Calculated properties

LC-ωPBE-D3(BJ)/SMD//B3LYP-D4 gives the aqueous cleavage of the Si-O bond of Si(CH3)3-OSi(OH)3 (a cluster model of a silylated oxide or low-k film) by HF (3 additional explicit H₂O, etchant at 1 mol L⁻¹, associative reaction path) (remark: this method missed its lab check) a Gibbs free energy of the reactant complex relative to the separated reactants at 25 °C of 22.8 kJ/mol, a Gibbs free energy change for forming the intermediate adduct from the separated reactants at 25 °C of 119.9 kJ/mol and a Gibbs energy ΔG of the post-reactive complex relative to the reactants at infinite separation (25 °C) of 21.2 kJ/mol.
ωB97M-V/C-PCM//B3LYP-D4 predicts that the aqueous cleavage of the Ge-O bond of Ge(OH)3-OSi(OH)3 (a cluster model of SiGe's oxide) by water (3 further explicit waters, in pure water, associative path) (remark: this method missed its lab check) has a Gibbs free energy of the reactant complex relative to the separated reactants at 25 °C of 7.8 kJ/mol, a Gibbs energy change from the separated reactants to the first intermediate (adduct) at 25 °C of 20.2 kJ/mol, a relative free energy at 25 °C of the adduct formed as the second intermediate, with the sum of the isolated reactants set to zero of 56.6 kJ/mol, a Gibbs free energy change for forming the third intermediate (adduct) from the isolated reactants at 25 °C of 35.4 kJ/mol and a Gibbs energy ΔG of the post-reactive complex relative to the reactants at infinite separation (25 °C) of 21.4 kJ/mol.
ωB97M-V/SMD//B3LYP-D4 gives the aqueous cleavage of the Ge-Si bond of GeH-Si at a corner of a ten-atom cage cut from silicon and capped with H, as on a (111) face, with Si elsewhere (a cluster model of SiGe) by water (+3 explicit H2O, pure H2O, direct, no adduct) (remark: this method missed its lab check) a Gibbs free energy of the reactant complex relative to the separated reactants at 25 °C of 20.2 kJ/mol, a G(TS1) − G(separated reactants) for Ge-O formation and Ge-Si cleavage at 25 °C of 195.2 kJ/mol, a ΔG(separated reactants → intermediate) at 25 °C, with the bond cleaved and a new substituent on the central atom of 178.7 kJ/mol and a Gibbs energy ΔG of the post-reactive complex relative to the reactants at infinite separation (25 °C) of 44.2 kJ/mol.
PBE0-D3(BJ)/SMD//B3LYP-D4 predicts that the aqueous cleavage of the Si-N bond of Si(NH2)(OH)2-NH2 (a cluster model of silicon nitride) by HF (3 further explicit waters, etchant at 1 mol/L, associative path) (remark: this method missed its lab check) has a Gibbs free energy of the reactant complex relative to the separated reactants at 25 °C of -20.1 kJ/mol, a Gibbs free energy of the first transition state (Si-F bond formation) relative to the separated reactants at 25 °C of 12.3 kJ/mol, a Gibbs free energy change for forming the intermediate adduct from the separated reactants at 25 °C of -45.4 kJ/mol, a free energy of the second transition state (Si–N bond breaking) relative to the isolated reactants at 25 °C of -26.9 kJ/mol and a Gibbs energy ΔG of the post-reactive complex relative to the reactants at infinite separation (25 °C) of -85.6 kJ/mol.
PBE0-D3(BJ)/SMD//B3LYP-D4 predicts that Si(SiH<sub>3</sub>)(OH)<sub>2</sub>-SiH<sub>3</sub> + 2 HF (aqueous Si–Si cleavage, Si cluster model) (3 extra explicit H2O, [preassociated etchant] = 1 M, associative mechanism) (remark: this method missed its lab check) has a Gibbs free energy of the reactant complex relative to the separated reactants at 25 °C of 20.5 kJ/mol, a Gibbs free energy of the first transition state (Si-F bond formation and 3 H transfers) relative to the separated reactants at 25 °C of 61.7 kJ/mol, a Gibbs free energy change for forming the intermediate adduct from the separated reactants at 25 °C of 47.9 kJ/mol, a TS2 free energy relative to the sum of the isolated reactants (Si-Si breaking, transfer of 3 H, T = 25 °C) of 77.4 kJ/mol and a Gibbs energy ΔG of the post-reactive complex relative to the reactants at infinite separation (25 °C) of -88.2 kJ/mol.
ωB97M-V/C-PCM//B3LYP-D4 predicts that the aqueous cleavage of the Si-O bond of Si(CH(CH3)2)(OH)2-OSiH3 (a cluster model of a low-k film or a silane's monolayer) by OH⁻ (3 further explicit waters, etchant at 1 mol/L, associative path) (remark: this method missed its lab check) has a Gibbs free energy of the reactant complex relative to the separated reactants at 25 °C of -12.3 kJ/mol, a Gibbs free energy of the first transition state (Si-O bond formation) relative to the separated reactants at 25 °C of 42.6 kJ/mol, a Gibbs free energy change for forming the intermediate adduct from the separated reactants at 25 °C of 30.4 kJ/mol, a free energy of the second transition state (Si–O bond breaking) relative to the isolated reactants at 25 °C of 38.0 kJ/mol and a Gibbs energy ΔG of the post-reactive complex relative to the reactants at infinite separation (25 °C) of -10.5 kJ/mol.
ωB97M-V/SMD//B3LYP-D4 predicts that the aqueous cleavage of the Si-O bond of SiF-O at a corner of the cage Si4O6, whose other corners bear H (a cluster model of SiO2) by F⁻ (3 additional explicit H₂O, etchant at 1 mol L⁻¹, associative reaction path) (remark: this method missed its lab check) has a Gibbs free energy of the reactant complex relative to the separated reactants at 25 °C of 42.9 kJ/mol, a Gibbs free energy change for forming the intermediate adduct from the separated reactants at 25 °C of -17.1 kJ/mol, a free energy of the second transition state (Si–O bond breaking) relative to the isolated reactants at 25 °C of -1.3 kJ/mol and a Gibbs energy ΔG of the post-reactive complex relative to the reactants at infinite separation (25 °C) of -78.6 kJ/mol.
ωB97M-V/C-PCM//B3LYP-D4 gives the aqueous cleavage of the Si-Si bond of SiH2(OH)-SiH2OH (a cluster model of silicon) by OH⁻ (3 further explicit waters, etchant at 1 mol/L, associative path) (remark: this method missed its lab check) a Gibbs free energy of the reactant complex relative to the separated reactants at 25 °C of -23.5 kJ/mol, a Gibbs free energy of the first transition state (Si-O bond formation and H transfer) relative to the separated reactants at 25 °C of 13.0 kJ/mol, a Gibbs energy change from the separated reactants to the first intermediate (adduct) at 25 °C of 3.4 kJ/mol, a relative Gibbs energy of TS2 (Si-Si cleavage, 25 °C, separated reactants = 0) of 17.0 kJ/mol, a second-intermediate free energy referenced to the free reactants (bond broken, entering group bonded to the centre, 25 °C) of -15.2 kJ/mol and a Gibbs free energy of TS3 (H transfer) relative to the separated reactants at 25 °C of -8.6 kJ/mol.
r²SCAN-D4/SMD//B3LYP-D4 predicts that peracetic acid oxidation of the Ge–Ge bond of the Ge model cluster GeH(GeH<sub>3</sub>)F–GeH<sub>3</sub> in water (with 3 extra water molecules treated explicitly, 1 mol L⁻¹ etchant, oxidation via a multistep mechanism) (remark: this method missed its lab check) has a Gibbs free energy of the reactant complex relative to the separated reactants at 25 °C of 25.6 kJ/mol, a Gibbs free energy change for forming the intermediate adduct from the separated reactants at 25 °C of 48.3 kJ/mol, a Gibbs free energy change from the free reactants to the second transition state (Ge–O bond forms as the Ge–Ge and O–O bonds break) at 25 °C of 69.7 kJ/mol and a Gibbs energy ΔG of the post-reactive complex relative to the reactants at infinite separation (25 °C) of -341.3 kJ/mol.
ωB97M-V/SMD//B3LYP-D4 gives the aqueous oxidation of the Si-Si bond of Si(OSiH3)2(SiH3)-SiH3 (a cluster model of silicon under its native oxide) by H2O2 (with 3 extra water molecules treated explicitly, 1 mol L⁻¹ etchant, oxidation via a multistep mechanism) (remark: this method missed its lab check) a Gibbs free energy of the reactant complex relative to the separated reactants at 25 °C of 31.4 kJ/mol, a Gibbs free energy change for forming the intermediate adduct from the separated reactants at 25 °C of 70.8 kJ/mol, a Gibbs free energy of TS2 (Si–O formation, Si–Si and O–O cleavage, H transfer) relative to the separated reactants at 25 °C of 102.3 kJ/mol and a Gibbs energy ΔG of the post-reactive complex relative to the reactants at infinite separation (25 °C) of -519.9 kJ/mol.
ωB97M-V/SMD//B3LYP-D4 predicts that the breaking of the Si-C bond in a cluster model of SiC or SiCO, Si(OH)<sub>3</sub>-CH<sub>2</sub>SiH<sub>3</sub>, by H2O in the aqueous phase (associative pathway in pure water, 4 extra explicit H2O) (remark: this method missed its lab check) has a Gibbs free energy of the reactant complex relative to the separated reactants at 25 °C of 13.8 kJ/mol, a Gibbs free energy of the first transition state (Si-O bond formation and 2 H transfers) relative to the separated reactants at 25 °C of 102.9 kJ/mol, a Gibbs free energy change for forming the intermediate adduct from the separated reactants at 25 °C of 101.9 kJ/mol, a Gibbs free energy of TS2 (Si–C bond cleavage with H transfer) relative to the separated reactants at 25 °C of 181.7 kJ/mol and a Gibbs energy ΔG of the post-reactive complex relative to the reactants at infinite separation (25 °C) of -63.9 kJ/mol.
ωB97M-V/C-PCM//B3LYP-D4 gives aqueous Ge-Si oxidation by CH3CO3H (SiGe cluster model: Ge(OH)<sub>2</sub>F-SiH<sub>3</sub>) (with 3 extra water molecules treated explicitly, 1 mol L⁻¹ etchant, oxidation via a multistep mechanism) (remark: this method missed its lab check) a Gibbs free energy of the reactant complex relative to the separated reactants at 25 °C of 12.3 kJ/mol, a Gibbs free energy change for forming the intermediate adduct from the separated reactants at 25 °C of 44.4 kJ/mol, a Gibbs energy at 25 °C of the 2nd TS (forming bond Si–O, breaking bonds Ge–Si and O–O, one hydrogen transfer) minus that of the separated reactants of 77.4 kJ/mol and a Gibbs energy ΔG of the post-reactive complex relative to the reactants at infinite separation (25 °C) of -418.5 kJ/mol.